compound	space group	theory	result
Nb₂CCl₂ MXene	P3̄m1, No. 164	r2SCAN+rVV10	E_form -1.3 eV/atom
Sr₄CrOsTc₂O₁₂	P4/m, No. 83	r2SCAN+U	ρ_calc 6.71 g/cc; energy above the convex hull of competing phases 7 meV atom⁻¹
LiNbN2	Pnma	r²SCAN	cell volume per atom 12 Å³/atom
EuNb₄O₆	P4/mmm, No. 123	r²SCAN	cell volume per atom 13 Å³/atom
SrCd2TeO6	P-1	HSE06	computed electronic band gap 2.8 eV
LBO (LiB3O5)	Pna21	HSE06	magnetic moment per atom 0.0 μB/atom
LiFeF4	Cm	r2SCAN+U	cell volume per atom 17 Å³/atom
Ni₃Pd₄H₂	I4̄m2, No. 119	r²SCAN	cell volume per atom 11 Å³/atom